Calculations on InP with 1×10¹⁴ cm⁻³ Cd at +0.52% strain with effective-mass theory with HSE06 parameters and dopant level, in ionisation statistics yield an impurity freeze-out temperature of 58.3 K.